Calculated properties

Sr<sub>7</sub>CaP<sub>4</sub> in R3m | PET-MAD-S 1.6 (machine-learned potential) | softest optical mode frequency at q = 0 (negative if unstable) 80.39 cm⁻¹
MgSnO<sub>3</sub> in Pnma | DFT-PBEsol | softest optical mode frequency at q = 0 (negative if unstable) -147.5 cm⁻¹